| Formula | Space group | Case | Method | Remark | Result |
|---|---|---|---|---|---|
| Y2Cu5Al5 | Pmmm | (001) face | DFT (r2SCAN) | on the YAl side of (001), nearest to Al | activation barrier E_a for N2(ads) dissociation calculated with the r2SCAN functional 0.48 eV; activation barrier E_a for dissociative adsorption of N2(g) calculated with the r2SCAN functional 0.34 eV; r2SCAN dissociative adsorption energy of N2 (adjacent fragments) -2.21 eV |
| B2 YIn | - | (110) face | DFT (r2SCAN) | on (110), next to In and Y | activation barrier E_a for N2(ads) dissociation calculated with the r2SCAN functional 1.08 eV; activation barrier E_a for dissociative adsorption of N2(g) calculated with the r2SCAN functional 0.19 eV; r2SCAN TS energy for N2 dissociation relative to the gas-phase molecule and clean surface 0.189 eV |
| La5CS4 | I4/m | (001) face | DFT (r2SCAN) | on (001), next to C and La | activation barrier E_a for N2(ads) dissociation calculated with the r2SCAN functional 0.28 eV; r2SCAN dissociative adsorption energy of N2 (adjacent fragments) -1.44 eV |
| LaIrIn4 | Cmcm | (010) face | DFT (r2SCAN) | on (010), next to In and La | activation barrier E_a for N2(ads) dissociation calculated with the r2SCAN functional 1.60 eV; activation barrier E_a for dissociative adsorption of N2(g) calculated with the r2SCAN functional 1.28 eV; r2SCAN TS energy for N2 dissociation relative to the gas-phase molecule and clean surface 1.275 eV |
| Ba2CuZn | P63/mmc | (0001) face | DFT (r2SCAN) | on (0001), next to Ba, Cu and Zn | activation barrier E_a for N2(ads) dissociation calculated with the r2SCAN functional 0.99 eV; activation barrier E_a for dissociative adsorption of N2(g) calculated with the r2SCAN functional 0.51 eV; r2SCAN dissociative adsorption energy of N2 (adjacent fragments) -0.59 eV; r2SCAN TS energy for N2 dissociation relative to the gas-phase molecule and clean surface 0.505 eV |
| Nd5GaSe4 | I4/m | (130) face | DFT (r2SCAN) | on (130), next to Ga and Nd | activation barrier E_a for N2(ads) dissociation calculated with the r2SCAN functional 1.43 eV; activation barrier E_a for dissociative adsorption of N2(g) calculated with the r2SCAN functional 1.04 eV; r2SCAN dissociative adsorption energy of N2 (adjacent fragments) -0.27 eV; r2SCAN TS energy for N2 dissociation relative to the gas-phase molecule and clean surface 1.043 eV |
| Ti4VGe3 | P-31m | (0001) face | DFT (r2SCAN) | on (0001), next to Ti | activation barrier E_a for N2(ads) dissociation calculated with the r2SCAN functional 0.65 eV |
| Nb3Mo7 | C2/m | (31-2) face | DFT (r2SCAN) | on (31−2), next to Mo and Nb | activation barrier E_a for N2(ads) dissociation calculated with the r2SCAN functional 0.88 eV; r2SCAN dissociative adsorption energy of N2 (adjacent fragments) -4.17 eV; r2SCAN TS energy for N2 dissociation relative to the gas-phase molecule and clean surface -1.417 eV |
| Sr4In2N | I41/amd | (101) face | DFT (r2SCAN) | on (101), next to In, N and Sr | activation barrier E_a for N2(ads) dissociation calculated with the r2SCAN functional 1.34 eV; activation barrier E_a for dissociative adsorption of N2(g) calculated with the r2SCAN functional 0.75 eV; r2SCAN dissociative adsorption energy of N2 (adjacent fragments) -0.33 eV; r2SCAN TS energy for N2 dissociation relative to the gas-phase molecule and clean surface 0.747 eV |
| Fe5Co3 | Im-3m | (110) surface | DFT (r2SCAN) | on the Fe3Co side of (110), next to Co and Fe | activation barrier E_a for N2(ads) dissociation calculated with the r2SCAN functional 1.67 eV; activation barrier E_a for dissociative adsorption of N2(g) calculated with the r2SCAN functional 1.01 eV; r2SCAN dissociative adsorption energy of N2 (adjacent fragments) 0.18 eV; r2SCAN TS energy for N2 dissociation relative to the gas-phase molecule and clean surface 1.006 eV |
| Y2Ge | P-62m | (10-10) surface | DFT (r2SCAN) | on (10−10), next to Y | activation barrier E_a for N2(ads) dissociation calculated with the r2SCAN functional 1.10 eV; r2SCAN dissociative adsorption energy of N2 (adjacent fragments) -5.63 eV; r2SCAN TS energy for N2 dissociation relative to the gas-phase molecule and clean surface -2.569 eV |
| YGe2 | Cmmm | (010) face | DFT (r2SCAN) | on the first side of (010), next to Ge and Y | activation barrier E_a for N2(ads) dissociation calculated with the r2SCAN functional 2.09 eV; activation barrier E_a for dissociative adsorption of N2(g) calculated with the r2SCAN functional 1.87 eV; r2SCAN dissociative adsorption energy of N2 (adjacent fragments) 0.24 eV; r2SCAN TS energy for N2 dissociation relative to the gas-phase molecule and clean surface 1.870 eV |
| LiBa2Cu | P63/mmc | (0001) face | DFT (r2SCAN) | on (0001), next to Ba, Cu and Li | activation barrier E_a for N2(ads) dissociation calculated with the r2SCAN functional 0.68 eV; r2SCAN dissociative adsorption energy of N2 (adjacent fragments) -2.27 eV |
| Th2Zn17 | R-3m | (0001) face | DFT (r2SCAN) | on the ThZn3 side of (0001), next to Th and Zn | activation barrier E_a for N2(ads) dissociation calculated with the r2SCAN functional 0.56 eV; r2SCAN dissociative adsorption energy of N2 (adjacent fragments) -2.03 eV |
| MnFeGa2 | P4/mmm | (111) surface | DFT (r2SCAN) | on (111), next to Fe, Ga and Mn | activation barrier E_a for N2(ads) dissociation calculated with the r2SCAN functional 2.76 eV; activation barrier E_a for dissociative adsorption of N2(g) calculated with the r2SCAN functional 2.53 eV; r2SCAN dissociative adsorption energy of N2 (adjacent fragments) 1.22 eV; r2SCAN TS energy for N2 dissociation relative to the gas-phase molecule and clean surface 2.531 eV |
| HfZr2O | Pnna | (210) face | DFT (r2SCAN) | on (210), next to Hf and Zr | activation barrier E_a for N2(ads) dissociation calculated with the r2SCAN functional 0.26 eV; r2SCAN dissociative adsorption energy of N2 (adjacent fragments) -7.83 eV |
| YIn2 | I41/amd | (001) face | DFT (r2SCAN) | on (001), next to In and Y | activation barrier E_a for N2(ads) dissociation calculated with the r2SCAN functional 1.28 eV; activation barrier E_a for dissociative adsorption of N2(g) calculated with the r2SCAN functional 0.81 eV; r2SCAN dissociative adsorption energy of N2 (adjacent fragments) -0.53 eV; r2SCAN TS energy for N2 dissociation relative to the gas-phase molecule and clean surface 0.806 eV |
| eta-Hf3N2 | R-3m | (01-15) face | DFT (r2SCAN) | on (01−15), next to Hf | activation barrier E_a for N2(ads) dissociation calculated with the r2SCAN functional 0.44 eV; r2SCAN dissociative adsorption energy of N2 (adjacent fragments) -6.59 eV |
| Cu4Al3 | Pm | (010) surface | DFT (r2SCAN) | on the CuAl side of (010), next to Al and Cu | activation barrier E_a for N2(ads) dissociation calculated with the r2SCAN functional 0.45 eV; r2SCAN dissociative adsorption energy of N2 (adjacent fragments) -0.92 eV |
| rock-salt SrO | - | (100) face | DFT (r2SCAN) | on (100), next to O and Sr | activation barrier E_a for N2(ads) dissociation calculated with the r2SCAN functional 6.48 eV; activation barrier E_a for dissociative adsorption of N2(g) calculated with the r2SCAN functional 6.38 eV; r2SCAN dissociative adsorption energy of N2 (adjacent fragments) 6.13 eV; r2SCAN TS energy for N2 dissociation relative to the gas-phase molecule and clean surface 6.377 eV |
| Ca2Zn15Al2 | R-3m | (11-20) face | DFT (r2SCAN) | on the Ca2Zn3Al2 side of (11−20), next to Al, Ca and Zn | activation barrier E_a for N2(ads) dissociation calculated with the r2SCAN functional 1.68 eV; activation barrier E_a for dissociative adsorption of N2(g) calculated with the r2SCAN functional 1.41 eV; r2SCAN dissociative adsorption energy of N2 (adjacent fragments) -0.37 eV; r2SCAN TS energy for N2 dissociation relative to the gas-phase molecule and clean surface 1.404 eV |
| Mn3Al | I4/mmm | (001) surface | DFT (r2SCAN) | on the Mn side of (001), next to Mn | activation barrier E_a for N2(ads) dissociation calculated with the r2SCAN functional 1.46 eV; r2SCAN TS energy for N2 dissociation relative to the gas-phase molecule and clean surface -0.082 eV |
| Sr8Bi5As | I-4 | (100) face | DFT (r2SCAN) | on (100), next to As and Sr | activation barrier E_a for N2(ads) dissociation calculated with the r2SCAN functional 2.92 eV; activation barrier E_a for dissociative adsorption of N2(g) calculated with the r2SCAN functional 2.72 eV; r2SCAN dissociative adsorption energy of N2 (adjacent fragments) 1.02 eV; r2SCAN TS energy for N2 dissociation relative to the gas-phase molecule and clean surface 2.716 eV |
| BaAu | Pnma | (001) face | DFT (r2SCAN) | on (001), next to Au and Ba | activation barrier E_a for N2(ads) dissociation calculated with the r2SCAN functional 2.27 eV; activation barrier E_a for dissociative adsorption of N2(g) calculated with the r2SCAN functional 2.02 eV; r2SCAN dissociative adsorption energy of N2 (adjacent fragments) 1.88 eV; r2SCAN TS energy for N2 dissociation relative to the gas-phase molecule and clean surface 2.023 eV |
| Ca5Ir | Pnma | (010) surface | DFT (r2SCAN) | on (010), next to Ca and Ir | activation barrier E_a for N2(ads) dissociation calculated with the r2SCAN functional 1.27 eV; r2SCAN dissociative adsorption energy of N2 (adjacent fragments) -2.24 eV |
| CaCu5-type SrPt5 | - | (10-10) face | DFT (r2SCAN) | on the SrPt side of (10−10), next to Pt and Sr | activation barrier E_a for N2(ads) dissociation calculated with the r2SCAN functional 3.21 eV; activation barrier E_a for dissociative adsorption of N2(g) calculated with the r2SCAN functional 1.94 eV; r2SCAN dissociative adsorption energy of N2 (adjacent fragments) 1.65 eV; r2SCAN TS energy for N2 dissociation relative to the gas-phase molecule and clean surface 1.937 eV |
| Ca2Pd3Ge | R-3m | (10-11) surface | DFT (r2SCAN) | on (10−11), nearest to Ge and Pd | activation barrier E_a for N2(ads) dissociation calculated with the r2SCAN functional 3.15 eV; activation barrier E_a for dissociative adsorption of N2(g) calculated with the r2SCAN functional 2.34 eV; r2SCAN dissociative adsorption energy of N2 (adjacent fragments) 1.48 eV; r2SCAN TS energy for N2 dissociation relative to the gas-phase molecule and clean surface 2.340 eV |
| Sr2Mg2Zn15 | R-3m | (0001) surface | DFT (r2SCAN) | on the SrZn3 side of (0001), next to Mg, Sr and Zn | activation barrier E_a for N2(ads) dissociation calculated with the r2SCAN functional 1.78 eV; activation barrier E_a for dissociative adsorption of N2(g) calculated with the r2SCAN functional 1.58 eV; r2SCAN dissociative adsorption energy of N2 (adjacent fragments) -0.16 eV; r2SCAN TS energy for N2 dissociation relative to the gas-phase molecule and clean surface 1.584 eV |
| HfFe3Co8Ga4 | R-3m | (11-20) face | DFT (r2SCAN) | on (11−20), next to Co, Fe and Hf | activation barrier E_a for N2(ads) dissociation calculated with the r2SCAN functional 1.85 eV; activation barrier E_a for dissociative adsorption of N2(g) calculated with the r2SCAN functional 0.75 eV; r2SCAN dissociative adsorption energy of N2 (adjacent fragments) -1.89 eV; r2SCAN TS energy for N2 dissociation relative to the gas-phase molecule and clean surface 0.753 eV |
| GaTi4N3 | P63/mmc | (10-10) surface | DFT (r2SCAN) | on (10−10), next to Ga and Ti | activation barrier E_a for N2(ads) dissociation calculated with the r2SCAN functional 1.21 eV; activation barrier E_a for dissociative adsorption of N2(g) calculated with the r2SCAN functional 0.39 eV; r2SCAN TS energy for N2 dissociation relative to the gas-phase molecule and clean surface 0.393 eV |